Computed values

gas-phase DEA channel Co(CO)(NO)(N$_{2}$) + e⁻ → Co(CO)(N$_{2}$) + NO⁻ by CCSD(T)//ωB97X-D3(BJ) (remark: not checked against measurements; some of this molecule's thresholds have a large triples correction) -> thermochemical threshold energy at 0 K 1.59 eV
pristine Ru(0001) slab, band of the antisymmetric W-F stretch of F bonded to W (one mode per cell) at the reacting site before the step WF4* → WF3* + F* (earlier: WF6 dissociates at its bond to F, then the fragment gives F to the face), 1.0 nm² cell by r2SCAN+rVV10 -> mean length of the stretching bonds 1.847 Å, Cartesian force constant between the bond's two atoms (along the bond) 27.5 eV/Å²
AlH(CH₃)₂(g) + (CH₃)₂NNH₂(g) → AlH(CH₃N(CH₃)NH)(CH₃)(g) + CH₄(g) by PW6B95-D3(BJ)//ωB97X-D3(BJ) -> reaction enthalpy at 298 K -115.2 kJ/mol
a-InGaO (In:Ga = 2:1), O atom (bonded to 1 In and 2 Ga; 3.67 Å from the defect) at an O vacancy (charge 0; the missing O was bonded to 1 In and 2 Ga; nearest metals In at 1.5 Å, Ga at 1.9 Å, In at 3.2 Å, Ga at 3.2 Å and Ga at 3.4 Å) by DFT (r2SCAN) (remark: such values missed their lab check; a learned potential made the glass; includes a lasting rearrangement of the glass) -> quadrupole coupling C_Q of ¹⁷O 5.04 MHz, field-gradient asymmetry η 0.82
aqueous conversion of [Mo(C6H6O7)(OH)2(H2O)] (distorted octahedral, triplet, ligand bound by 1 alcohol OH and 2 carboxyl O, protonated at carboxyl O and coordinated alcohol O) to [MoO(C6H6O7)(H2O)3] (octahedral, singlet, ligand bound by 1 alcohol O and 1 carboxyl O, protonated at carboxyl O ×2), balanced by liquid water; ligand, in any protonation state: citrate by PBE0-D3(BJ)/SMD//B3LYP-D4 with no outer waters (remark: not checked against measurements) -> standard Gibbs energy change at 25 °C 18.6 kJ/mol
SiH$_{2}$I$_{2}$ on NbSi$_{2}$(10$\bar{1}$2) with Si termination and an I precoverage of 5.2 per nm², 1.53 nm² cell by RPBE//rev-vdW-DF2 (remark: the same calculation in rev-vdW-DF2 missed its lab check on clean surfaces; the surface itself rearranges) -> adsorption energy (negative if bound) 0.42 eV
an extra Nb atom in hydrogenated amorphous silicon carbonitride (SiCN:H) with 39% H, Fermi level at mid-gap by r2SCAN+rVV10 on r2SCAN geometries (remark: not checked against measurements; the glass is a bond-switching model; no lower charge was tried) -> most stable charge state 0.00 e
β-ZrF$_{4}$(100) decorated with a single ZrF$_{4}$ unit, ligand transfer F* + NbCl5 → Cl* + NbFCl4, which hands Cl to the added Zr atom (originally bonded to 6 F), 1.54 nm² cell by ωB97M-V//r2SCAN+rVV10 (remark: r2SCAN+rVV10 missed its lab check on barriers; a higher saddle may lie on the way; a lower path may exist) -> activation barrier (from the adsorbed state) 0.48 eV, transition-state energy (relative to the separated reactants) -0.73 eV, reverse barrier (from the adsorbed products) 0.46 eV, overall barrier (largest rise from any state to a later one, desorption included) 1.22 eV
clean rutile SnO$_{2}$(110) slab, ordered monolayer of the phosphonic acid C6H7O3P (R-PO(OH)2 → RPO3H* + H*, R = phenyl, H* on a surface anion), 2.33 molecules per nm², 1 per cell by optB88-vdW on rev-vdW-DF2 geometries (remark: this kind of calculation missed its lab check; sensitive to the slab's thickness; such changes were mostly too negative; protons moved, so the layer isn't quite the equation's product) -> change in work function on coating (the step in the vacuum level, with no band bending) -1.41 eV
Si–C bond cleavage by HF in the low-k organosilicate cluster model Si(OH)$_{3}$-CH$_{3}$ in aqueous solution, 2 further explicit waters, etchant at 1 mol/L, associative path by ωB97M-V/C-PCM//B3LYP-D4 (remark: this method missed its lab check; the change with temperature is unreliable) -> log10 of the Eyring rate per bond in s⁻¹ (80 °C, 1 mol/L of etchant) -14.2
rutile germanium oxide, Co at an interstitial site ($\mathrm{Co_{i}}$) by DD-RSH-CAM -> distance from the Co atom to its nearest neighbour, O (charge +3) 1.79 Å, distance from the Co atom to its nearest neighbour, O (charge +2) 1.86 Å, distance from the Co atom to its nearest neighbour, O (charge +1) 1.84 Å
α-aluminium oxide, Ni replacing Al ($\mathrm{Ni_{Al}}$), net spin 0 μB at charge +1 and 1 μB at charge 0 by DD-r2SCAN -> mass-weighted displacement ΔQ between the charge states (+1/0) 1.29 amu^½ Å, largest displacement of an atom between the charge states (+1/0) 0.16 Å
ZrSiO4 in I41/amd, Al on Si's site next to a vacancy of O, charge +1, atom: O with 1 Al at 1.72 Å and 2 Zr at 2.04 to 2.28 Å, 1.7 Å from the defect by HSE06 ΔSCF on r2SCAN geometries (remark: such values missed their lab check) -> core-level O 1s binding-energy shift (relative to the perfect crystal) -0.85 eV
rutile-structured TiO$_{2}$ with Sb-for-Ti and N-for-O substitutions (1 and 1, respectively, per 16-f.u. supercell), lowest arrangement found, stress-free, space group Fmm2, the ideal rutile cell's axes a ≤ b by r2SCAN+rVV10 (remark: not checked against measurements; functionals disagree on whether it's polar; undoped rutile TiO2 comes out much too soft; includes local shifts around the defects) -> mean polar displacement of Ti along a 0.014 Å, mean polar displacement of Ti along b 0.014 Å, mean polar displacement of Ti along c 0.000 Å
bare β-Si3N4(0001), N atom (in C11H22HfN3; bonded to 2 C and Hf) of reacted HfCp(NMe2)3 (split into C11H22HfN3 (on N and Si) and H (on N)), coverage 0.67 per nm² by HSE06 ΔSCF on r2SCAN+rVV10 geometries (remark: not checked against measurements; the surface is metastable, as it has a lower form; other products may be lower) -> core-level N 1s binding-energy shift (relative to N bonded to 2 C and Hf in gaseous HfCp(NMe2)3, a mean over 3 such atoms) 1.06 eV
wurtzite GaN in P63mc, As on N's site next to a vacancy of N, net spin 1 μB at charge 0 and 0 μB at charge -1 by DFT (r2SCAN) (remark: such barriers missed their lab check, and real ones can be far lower) -> classical capture barrier from the configuration-coordinate curves (electron capture at charge 0) 0.10 eV, Marcus capture barrier (electron capture at charge 0) 0.10 eV, classical capture barrier from the configuration-coordinate curves (hole capture at charge -1) 1.46 eV, Marcus capture barrier (hole capture at charge -1) 1.01 eV